crystal  space group  system  theory  remark  result
cubic BAs  F-43m  Mn at the B position (Mn_B), spin state with total moment 3 μB for defect charge +1 and 4 μB for defect charge 0  HSE06  may be a broken-symmetry spin state; such values missed their lab check  relaxation energy (charge +1, from the geometry of charge 0) 0.07 eV; Huang Rhys factor (charge +1, from the geometry of charge 0) 3.3; effective phonon energy (charge +1, along the +1/0 configuration coordinate) 20 meV; relaxation energy (charge 0, from the geometry of charge +1) 0.08 eV; Huang Rhys factor (charge 0, from the geometry of charge +1) 3.9; effective phonon energy (charge 0, along the +1/0 configuration coordinate) 21 meV
BH3* → BH2* + H* on Mo(321) precovered with 7.2 Br/nm²  -  lateral cell area: 1.11 nm²  rev-vdW-DF2  this method missed its lab check on clean surfaces' barriers  activation barrier from the adsorbed reactant 0.04 eV; reverse activation barrier from the separately adsorbed products 0.53 eV; energy of the transition state less that on the clean surface, both relative to the gas 0.47 eV
perovskite SrZrO3 with 2 K for Sr and 1 O vacancy in 8 formula units  -  lowest arrangement found, stress-free, space group Pm, pseudocubic axes a ≤ b ≤ c  LDA  the same calculation in r2SCAN+rVV10 missed its lab check; the cell is polar, so this may be a frozen ferroelectric's response  soft-mode frequency along a 64 cm-1; soft-mode frequency along b 80 cm-1; soft-mode frequency along c 220 cm-1; soft-mode share of the ionic permittivity along a 0.10; soft-mode share of the ionic permittivity along b 0.11; soft-mode share of the ionic permittivity along c 0.29
decomposition of chemisorbed or physisorbed CH3NH2 to surface-bound CH3NH and H on Al/Ru-terminated RuAl(110)  -  -  harmonic transition-state theory on r²SCAN+rVV10//rev-vdW-DF2  the same calculation in rev-vdW-DF2 missed its lab check on barriers; the slab's lower magnetic state isn't used  log10 of the forward rate constant in s⁻¹ (200 °C) 2.5; log10 of the forward rate constant in s⁻¹ (300 °C) 4.3; log10 of the forward rate constant in s⁻¹ (400 °C) 5.6; log10 of the backward rate constant in s⁻¹ (300 °C, per site at unit coverages) 0.8; log10 of the reaction probability per collision from the gas (300 °C) -1.1